DFT results

- Cr2HfMgS6 in R3, #146: r²SCAN bulk modulus K 91 GPa
- Ga3V7 in C2/m, #12: r²SCAN bulk modulus K 141 GPa